With optB88-vdW//rev-vdW-DF2, we obtain for the reaction SiH3CH3* → CH3* + SiH3* on Si-terminated MnP-type RhSi(011) (axes b < a < c) precovered with 10.1 F per nm² (1.58 nm² of surface per periodic cell) (remark: the same calculation in rev-vdW-DF2 missed its lab check on clean surfaces' barriers; the layer has a lower arrangement that the search missed; the saddle has no imaginary mode on a rigid slab; the surface itself rearranges; counts from the reactant's rearranged layer; the top may be too high, as its layer is in a higher form than the reactant's; may include a further rebuilding of the surface; it binds differently on the clean surface) an energy of the transition state less that on the clean surface, both relative to the gas of -0.38 eV.

Calculations on MoO2Cl* → MoO2* + Cl* on O-precovered, Si-terminated Mo3Si(110) (8.9 O/nm²) (1.35 nm² of surface per periodic cell) with RPBE//rev-vdW-DF2 (remark: the layer has a lower arrangement that the search missed; the surface itself rearranges; the layer rearranges into a higher form than its reference, and a lower one may exist) yield an energy of the transition state less that on the clean surface, both relative to the gas of 1.06 eV.

Calculations on the reaction cyclo[C(CHCH2)CHCHCHCH]* → cyclo[C(CCH2)CHCHCHCH]* + H* on Ru/Si-terminated CsCl-type RuSi(110) precovered with 14.4 Si per nm² (0.97 nm² cell) with r2SCAN+rVV10//rev-vdW-DF2 (remark: the same calculation in rev-vdW-DF2 missed its lab check on clean surfaces' barriers; the barrier may be too high, as the path starts above the reactants' lowest state; the surface itself rearranges; the layer rearranges into a higher form than its reference, and a lower one may exist) yield an energy of the transition state less that on the clean surface, both relative to the gas of 0.64 eV.

With rev-vdW-DF2, we obtain for the surface reaction CH(ad) → C(ad) + H(ad) on Ir(111) with coadsorbed oxygen at 9.7 atoms/nm² (1.03 nm² of surface per periodic cell) (remark: this method missed its lab check on clean surfaces' barriers; the barrier may be too high, as the path starts above the reactants' lowest state; the layer rearranges into a higher form than its reference, and a lower one may exist; the search may have missed a lower arrangement of the layer) an energy of the transition state less that on the clean surface, both relative to the gas of 1.64 eV.

Calculations on HCOOH* dissociation into HCO* and OH* on Mo(110) with 1.7 preadsorbed C6H6 per nm² (1.75 nm² of surface per periodic cell) with r2SCAN+rVV10//rev-vdW-DF2 (remark: the same calculation in rev-vdW-DF2 missed its lab check on clean surfaces' barriers; the clean surface's cell may differ in width) yield an energy of the transition state less that on the clean surface, both relative to the gas of -0.09 eV.

Calculations on the reaction Al(CH3)2Cl* → Al(CH3)Cl* + CH3* on the Al termination of θ-CuAl2(001) precovered by hfac at 2.2 per nm² (1.83 nm² cell, hfac: hexafluoroacetylacetonate) with r2SCAN+rVV10//rev-vdW-DF2 (remark: the same calculation in rev-vdW-DF2 missed its lab check on clean surfaces' barriers; the layer has a lower arrangement that the search missed; counts from the reactant's rearranged layer; the top may be too high, as its layer is in a higher form than the reactant's; the search may have missed a lower arrangement of the layer; it binds differently on the clean surface; the clean surface's cell may differ in width) yield an energy of the transition state less that on the clean surface, both relative to the gas of 0.59 eV.

Calculations on the reaction Rh(acac)(cod)* → Rh(cod)* + acac* on Rh(111) precovered with 5.7 CO per nm² (1.57 nm² cell, acac: acetylacetonate, cod: 1,5-cyclooctadiene) with RPBE//rev-vdW-DF2 (remark: DFT didn't follow the whole path; the clean surface's value is doubtful) yield an energy of the transition state less that on the clean surface, both relative to the gas of 0.79 eV.

Calculations on bond cleavage in MoBr4* forming MoBr3* + Br* on Si-terminated tetragonal MoSi2(112) after preadsorption of 6.5 Br atoms nm⁻² (1.24 nm² of surface per periodic cell) with rev-vdW-DF2 (remark: this method missed its lab check on clean surfaces' barriers; the layer has a lower arrangement that the search missed; the saddle has no imaginary mode on a rigid slab; the surface itself rearranges; the layer rearranges into a higher form than its reference, and a lower one may exist; getting through the layer probably has a higher barrier; it binds differently on the clean surface) yield an energy of the transition state less that on the clean surface, both relative to the gas of 3.90 eV.

Calculations on the reaction Ta(CH3)3Cl* → Ta(CH3)2Cl* + CH3* on Al-terminated Al3Ta(110) precovered with 2.9 C2H5 per nm² (1.4 nm² of surface per periodic cell) with RPBE//rev-vdW-DF2 (remark: the saddle has no imaginary mode on a rigid slab; the clean surface was searched harder than the layer) yield an energy of the transition state less that on the clean surface, both relative to the gas of 1.07 eV.

With r2SCAN+rVV10//rev-vdW-DF2, we obtain for SiCl4* → SiCl3* + Cl* on F-precovered, Si-terminated TaSi2(10-12) (15.7 F/nm²) (1.53 nm² of surface per periodic cell) (remark: the same calculation in rev-vdW-DF2 missed its lab check on clean surfaces' barriers; the layer has a lower arrangement that the search missed; the barrier may be far too high, as the path may not begin at the reactant's lowest pose; the surface itself rearranges; counts from the reactant's rearranged layer; the top may be too high, as its layer is in a higher form than the reactant's; the search may have missed a lower arrangement of the layer; may include a further rebuilding of the surface; it binds differently on the clean surface) an energy of the transition state less that on the clean surface, both relative to the gas of 1.61 eV.

Calculations on the reaction Co(tmeda)Cl2* → Co(CH3N(CH2)CH2CH2N(CH3)CH3)Cl2* + H* on Co/Si-terminated CoSi(100) precovered with 3.8 I per nm² (1.56 nm² cell, tmeda: tetramethylethylenediamine) with optB88-vdW//rev-vdW-DF2 (remark: the same calculation in rev-vdW-DF2 missed its lab check on clean surfaces' barriers; the search may have missed a lower arrangement of the layer; the clean surface was searched harder than the layer; it binds differently on the clean surface) yield an energy of the transition state less that on the clean surface, both relative to the gas of 1.18 eV.

With RPBE//rev-vdW-DF2, we obtain for the reaction SiH3N(CH3)2* → SiH2N(CH3)2* + H* on Si-terminated NbSi2(10-12) precovered with 13.7 Si per nm² (1.53 nm² cell) (remark: the layer has a lower arrangement that the search missed; the barrier may be too high, as the path starts above the reactants' lowest state; it binds differently on the clean surface) an energy of the transition state less that on the clean surface, both relative to the gas of 1.25 eV.

With RPBE//rev-vdW-DF2, we obtain for the reaction chd* → cyclo[CH2CHCHCHCHCH]* + H* on Ru(0001) precovered with 2.5 acac per nm² (1.59 nm² cell, acac: acetylacetonate, chd: 1,3-cyclohexadiene) (remark: the clean surface's cell may differ in width) an energy of the transition state less that on the clean surface, both relative to the gas of 1.29 eV.

With rev-vdW-DF2, we obtain for the reaction Ni(CH2CHCH2)(Cp)* → Ni(CH2CHCH)(Cp)* + H* on Ni-terminated δ-Ni2Si(100) (axes b < a < c) precovered with 5.7 CH3 per nm² (1.05 nm² of surface per periodic cell) (remark: this method missed its lab check on clean surfaces' barriers; the layer rearranges into a higher form than its reference, and a lower one may exist; it binds differently on the clean surface) an energy of the transition state less that on the clean surface, both relative to the gas of 3.19 eV.

Calculations on the reaction Sc(MeCp)3* → Sc(cyclo[C(CH2)CHCHCHCH])(MeCp)2* + H* on Al/Sc-terminated Al3Sc(111) precovered with 15.3 Al per nm² (2.03 nm² of surface per periodic cell) with optB88-vdW//rev-vdW-DF2 (remark: the same calculation in rev-vdW-DF2 missed its lab check on clean surfaces' barriers; the surface itself rearranges; it binds differently on the clean surface) yield an energy of the transition state less that on the clean surface, both relative to the gas of -0.13 eV.

With rev-vdW-DF2, we obtain for the elementary step SiH2I2* → SiHI2* + H* on the Si-precovered (15.8 per nm²) Si-terminated PtSi(011) surface, axes b < a < c (1.58 nm² of surface per periodic cell) (remark: this method missed its lab check on clean surfaces' barriers; the search may have missed a lower arrangement of the layer; it binds differently on the clean surface) an energy of the transition state less that on the clean surface, both relative to the gas of 0.10 eV.

With RPBE//rev-vdW-DF2, we obtain for the reaction Ru(chd)(CO)3* → Ru(cyclo[CH2CHCHCHCHCH])(CO)3* + H* on Al-terminated RuAl(100) precovered with 14.9 Al per nm² (1.61 nm² cell, chd: 1,3-cyclohexadiene) (remark: the layer is metastable; it binds differently on the clean surface) an energy of the transition state less that on the clean surface, both relative to the gas of 1.34 eV.

With RPBE//rev-vdW-DF2, we obtain for WO2Cl2* → WO2Cl* + Cl* on O-precovered, Si-terminated tetragonal WSi2(112) (12.9 O/nm²) (1.24 nm² of surface per periodic cell) (remark: the surface itself rearranges; may include a further rebuilding of the surface; it binds differently on the clean surface) an energy of the transition state less that on the clean surface, both relative to the gas of 2.42 eV.

With r2SCAN+rVV10//rev-vdW-DF2, we obtain for the reaction HCl* → Cl* + H* on Al/Co-terminated CoAl(110) precovered with 7.7 Cl per nm² (0.91 nm² cell) (remark: the same calculation in rev-vdW-DF2 missed its lab check on clean surfaces' barriers; the saddle is mainly another motion than the bond's breaking; the slab's lower magnetic state isn't used; the clean surface's value is doubtful) an energy of the transition state less that on the clean surface, both relative to the gas of 0.47 eV.

Calculations on the reaction Al(N(CH3)2)2(CH3)* → Al(N(CH3)2)(CH3)* + N(CH3)2* on Al-terminated Al3Ti(110) precovered with 8.6 C per nm² (1.4 nm² of surface per periodic cell) with optB88-vdW//rev-vdW-DF2 (remark: the same calculation in rev-vdW-DF2 missed its lab check on clean surfaces' barriers; the layer has a lower arrangement that the search missed; the surface itself rearranges; counts from the reactant's rearranged layer; may include a further rebuilding of the surface; it binds differently on the clean surface) yield an energy of the transition state less that on the clean surface, both relative to the gas of -2.31 eV.

Calculations on the surface reaction of adsorbed Si2H6 with adsorbed F, giving adsorbed SiH3SiH2 and HF, on Si-terminated C54-TiSi2(111) carrying 15.4 pre-adsorbed F per nm² (1.36 nm² of surface per periodic cell) with RPBE//rev-vdW-DF2 (remark: the layer has a lower arrangement that the search missed; the surface itself rearranges; the layer rearranges into a lower form than its reference; may include a further rebuilding of the surface; it binds differently on the clean surface) yield an energy of the transition state less that on the clean surface, both relative to the gas of 1.25 eV.

Calculations on the reaction H2* → 2 H* on Al-terminated γ-TiAl(110) precovered with 11.0 Cl per nm² (1.37 nm² cell) with r2SCAN+rVV10//rev-vdW-DF2 (remark: the same calculation in rev-vdW-DF2 missed its lab check on clean surfaces' barriers; the layer has a lower arrangement that the search missed; the barrier may be too high, as the path starts above the reactants' lowest state; the surface itself rearranges; counts from the reactant's rearranged layer; the top may be too high, as its layer is in a higher form than the reactant's; may include a further rebuilding of the surface; the layer is metastable; the saddle is mainly another motion than the bond's breaking; the slab's lower magnetic state isn't used; it binds differently on the clean surface) yield an energy of the transition state less that on the clean surface, both relative to the gas of 0.71 eV.

Calculations on the reaction NiCp(NO)* → Ni(Cp)* + NO* on Al/Ni-terminated NiAl(110) precovered with 12.8 Al per nm² (0.94 nm² of surface per periodic cell) with rev-vdW-DF2 (remark: this method missed its lab check on clean surfaces' barriers; the surface itself rearranges; it binds differently on the clean surface) yield an energy of the transition state less that on the clean surface, both relative to the gas of -1.04 eV.

With r2SCAN+rVV10//rev-vdW-DF2, we obtain for the reaction Al(CH3)3* → Al(CH3)2* + CH3* on Al/Rh-terminated RhAl(110) precovered with 5.9 Cl per nm² (1.01 nm² of surface per periodic cell) (remark: the same calculation in rev-vdW-DF2 missed its lab check on clean surfaces' barriers; the layer rearranges into a higher form than its reference, and a lower one may exist; the clean surface's value is doubtful) an energy of the transition state less that on the clean surface, both relative to the gas of 0.93 eV.